Calculated properties

[DFT (PBEsol)] ZrGa2 (Cmmm), (010) surface, 19.2 Å film: E_vac − EF = 4.00 eV
[hybrid DFT (HSE06)] BeCu2SnS4 (I-42m), P substituting for S, 1 in 16: computed widest DOS gap near the Fermi level EF = 0.755 eV, computed gap between the highest occupied and lowest unoccupied levels = 0.000 eV